molybdenum (Mo) in Im3̄m, kink in the step along [1-11] on the (110) surface, unreconstructed, from the vicinal (17 14 -5) surface with kinks 11.7 Å apart and terraces 9.1 Å wide
functional: DFT-PBEsol
remark: not checked against measurements; depends on the convention for the step's length, here its perpendicular projection
kink formation energy (of one of its two sorts of kink): 220 meV

copper (Cu) in Fm3̄m, kink in the B step (close-packed, with a triangular microfacet) on the (111) surface, unreconstructed, from the vicinal (17 19 9) surface with kinks 11.4 Å apart and terraces 7.3 Å wide
functional: DFT-PBEsol
remark: the same calculation in r2SCAN+rVV10 missed its lab check; not converged with the slab's thickness or the k-mesh
energy cost of forming a single kink: 146 meV
estimated mean kink–kink distance for noninteracting thermal kinks at T = 25 °C: 38 nm
estimated mean kink–kink distance for noninteracting thermal kinks at T = 200 °C: 4.8 nm
estimated mean kink–kink distance for noninteracting thermal kinks at T = 400 °C: 1.8 nm

iridium (Ir) in Fm3̄m, kink in the step along [011] on the (100) surface, unreconstructed, from the vicinal (11 -2 1) surface with kinks 8.1 Å apart and terraces 9.9 Å wide
functional: r2SCAN+rVV10 on rescaled PBEsol geometries
remark: this method missed its lab check
energy cost of forming a single kink: 273 meV
estimated mean kink–kink distance for noninteracting thermal kinks at T = 25 °C: 5600 nm
estimated mean kink–kink distance for noninteracting thermal kinks at T = 200 °C: 110 nm
estimated mean kink–kink distance for noninteracting thermal kinks at T = 400 °C: 15 nm